First-principles data

When cadmium on the magnesium site in MgY2N (P6_3/mmc, hexagonal) (1 in 8) is calculated with r2SCAN meta-GGA, the lattice constant a is 3.491 Å, the lattice constant c is 16.69 Å, the mean distance from the doped site to its 12 nearest neighbours is 3.470 Å and the change in volume per atom is -0.644 %.
We ran r2SCAN meta-GGA on TiPd2Zn (I4/mmm) and found that its lattice constant a is 3.953 Å and its lattice constant c is 7.441 Å.
We ran r2SCAN meta-GGA on manganese on the tin site in stannite Cu2HgSnTe4 (1 in 4) and found that its lattice constant a is 6.216 Å, its lattice constant c is 12.35 Å, its mean distance from the doped site to its 4 nearest neighbours is 2.682 Å and its change in volume per atom is -1.531 %.
We ran DFT (PBEsol) on tin on the gallium site in Sr2Ni9Ga (Cmmm, orthorhombic) (1 in 4) and found that its lattice constant a is 4.997 Å, its lattice constant b is 8.747 Å, its lattice constant c is 7.824 Å, its mean distance from the doped site to its 8 nearest neighbours is 2.565 Å and its change in volume per atom is 1.123 %.
When K2CuAuCl2Br4 (I4/mmm, tetragonal) is calculated with HSE06 hybrid DFT, the lattice constant a is 7.572 Å, the lattice constant c is 10.74 Å, the density is 3.932 g/cm³, the mean distance to the nearest neighbour is 2.634 Å and the mean distance from K to its 12 nearest neighbours is 3.807 Å.
When antimony on the tellurium site (site 1 of 3) in Cd8SSe2Te5 (Pmm2, orthorhombic) (1 in 10) is calculated with r2SCAN meta-GGA, the lattice constant a is 4.455 Å, the lattice constant b is 18.11 Å, the lattice constant c is 6.387 Å, the mean distance from the doped site to its 4 nearest neighbours is 2.764 Å and the change in volume per atom is -0.204 %.
We ran r2SCAN meta-GGA on In5Al3As2Sb6 (Pm, monoclinic) and found that its lattice constant a is 8.967 Å, its lattice constant b is 4.451 Å and its lattice constant c is 12.48 Å.
We ran r2SCAN meta-GGA on gold on the platinum site in TiIrPt2 (P4/mmm, tetragonal) (1 in 16) and found that its lattice constant a is 3.865 Å, its lattice constant c is 3.964 Å, its mean distance from the doped site to its 12 nearest neighbours is 2.781 Å and its change in volume per atom is 0.475 %.
When La8PtGe5 (I-4, tetragonal) is calculated with r2SCAN meta-GGA, the lattice constant a is 9.259 Å and the lattice constant c is 9.548 Å.
We ran HSE06 hybrid DFT on FrRbCu2Te2 (Cm, monoclinic) and found that its lattice constant a is 14.55 Å, its lattice constant b is 4.440 Å and its lattice constant c is 6.797 Å.
We ran r²SCAN+rVV10 on iridium on the selenium site (site 2 of 2) in β-SeO2 (1 in 8) and found that its lattice constant a is 5.204 Å, its lattice constant b is 4.530 Å, its lattice constant c is 7.366 Å, its mean distance from the doped site to its 3 nearest neighbours is 1.781 Å and its change in volume per atom is 3.628 %.
We ran r2SCAN meta-GGA on Hf2CSb (P63/mmc) and found that its lattice constant a is 3.424 Å, its lattice constant c is 13.67 Å, its density is 11.75 g/cm³, its mean distance to the nearest neighbour is 2.475 Å and its shortest distance between two atoms is 2.309 Å.
When BaCo2S3 (Cmcm, orthorhombic) is calculated with r2SCAN meta-GGA, the lattice constant a is 8.820 Å, the lattice constant b is 11.32 Å and the lattice constant c is 5.223 Å.
We ran r2SCAN meta-GGA on gallium on the indium site in Zr2AgIn (I4/mmm, tetragonal) (1 in 8) and found that its lattice constant a is 4.412 Å, its lattice constant c is 8.505 Å, its mean distance from the doped site to its 12 nearest neighbours is 3.039 Å and its change in volume per atom is -0.879 %.
We ran r2SCAN meta-GGA on W2Mo3AlN6 (P3m1, trigonal) and found that its lattice constant a is 2.958 Å and its lattice constant c is 18.23 Å.
When Rh2NiGe (Fm-3m, cubic) is calculated with r2SCAN meta-GGA, the lattice constant a is 5.917 Å, the density is 10.81 g/cm³, the mean distance to the nearest neighbour is 2.562 Å and the shortest distance between two atoms is 2.562 Å.
We ran r2SCAN meta-GGA on Cu substituting for Ni (site 2 of 3) in Sr2Ni4Ga3Sn (C222) (1 in 12) and found that its lattice constant a is 6.091 Å, its lattice constant b is 6.156 Å, its lattice constant c is 9.836 Å, its mean distance from the doped site to its 4 nearest neighbours is 2.473 Å and its change in volume per atom is 0.567 %.
When iron on the bismuth site (3-fold site) in laitakarite (Bi4Se3) (R-3m, rhombohedral) (6.25% Fe) is calculated with r²SCAN+rVV10, the lattice constant a is 4.219 Å, the lattice constant c is 40.50 Å, the mean distance from the doped site to its 3 nearest neighbours is 2.872 Å and the change in volume per atom is -2.801 %.
When silicon on the phosphorus site (site 2 of 2) in Cd2Sn2P3Sb (C2, monoclinic) (1 in 12) is calculated with r2SCAN meta-GGA, the lattice constant a is 13.37 Å, the lattice constant b is 6.049 Å, the lattice constant c is 6.122 Å, the mean distance from the doped site to its 4 nearest neighbours is 2.584 Å and the change in volume per atom is 0.287 %.
When Te substituting for S (4-fold site) in AgAlS2 (P3m1) (12.5% Te) is calculated with HSE06 hybrid DFT, the lattice constant a is 3.597 Å, the lattice constant c is 6.955 Å, the mean distance from the doped site to its 4 nearest neighbours is 2.633 Å and the change in volume per atom is 5.969 %.
We ran r2SCAN meta-GGA on Ti substituting for Al in B2 RhAl (Pm-3m) (1 in 16) and found that its lattice constant a is 2.986 Å, its mean distance from the doped site to its 8 nearest neighbours is 2.594 Å and its change in volume per atom is 0.833 %.
We ran r2SCAN meta-GGA on CuHg2GaSe4 (I-4, tetragonal) and found that its lattice constant a is 5.928 Å and its lattice constant c is 11.55 Å.
We ran r2SCAN meta-GGA on Sn substituting for Nb in TiTa4NbC6 (Pmm2) (1 in 4) and found that its lattice constant a is 3.149 Å, its lattice constant b is 4.462 Å, its lattice constant c is 9.447 Å, its mean distance from the doped site to its 6 nearest neighbours is 2.258 Å and its change in volume per atom is 0.728 %.
When phosphorus on the sulfur site (site 1 of 2) in Pb5S3Se2 (C2/m, monoclinic) (1 in 9) is calculated with DFT (PBEsol), the lattice constant a is 14.07 Å, the lattice constant b is 4.210 Å, the lattice constant c is 10.31 Å, the mean distance from the doped site to its 6 nearest neighbours is 2.884 Å and the change in volume per atom is -0.737 %.
We ran r2SCAN meta-GGA on magnesium on the bismuth site in CaBi2O4 (C2/m, monoclinic) (1 in 8) and found that its lattice constant a is 11.23 Å, its lattice constant b is 3.505 Å, its lattice constant c is 6.452 Å, its mean distance from the doped site to its 3 nearest neighbours is 2.032 Å and its change in volume per atom is -2.417 %.
We ran DFT (PBEsol) on Co3Si (Fm-3m, cubic) and found that its lattice constant a is 5.507 Å.
When calcium on the yttrium site in YScO4 (Cm, monoclinic) (1 in 4) is calculated with DFT (PBEsol), the lattice constant a is 6.620 Å, the lattice constant b is 3.521 Å, the lattice constant c is 6.011 Å, the mean distance from the doped site to its 7 nearest neighbours is 2.339 Å and the change in volume per atom is 0.785 %.
When CdZn3Se2Te2 (Amm2, orthorhombic) is calculated with r2SCAN meta-GGA, the lattice constant a is 4.231 Å, the lattice constant b is 8.543 Å and the lattice constant c is 12.00 Å.
When In2Ga2SSe3 (P1, triclinic) is calculated with r²SCAN+D3(BJ), the lattice constant a is 3.819 Å, the lattice constant b is 6.667 Å and the lattice constant c is 16.92 Å.
We ran HSE06 hybrid DFT on rubidium on the francium site in FrLiMgTe2 (I-4m2, tetragonal) (1 in 5) and found that its lattice constant a is 4.654 Å, its lattice constant c is 15.87 Å, its mean distance from the doped site to its 8 nearest neighbours is 4.049 Å and its change in volume per atom is -1.278 %.
We ran r2SCAN meta-GGA on Ru4Cu3O12 (Im-3, cubic) and found that its lattice constant a is 7.305 Å.
We ran r2SCAN meta-GGA on cadmium on the zirconium site in ZrO2 (Pca2_1, orthorhombic) (25% Cd) and found that its lattice constant a is 5.241 Å, its lattice constant b is 5.196 Å, its lattice constant c is 5.248 Å, its mean distance from the doped site to its 7 nearest neighbours is 2.328 Å and its change in volume per atom is 4.498 %.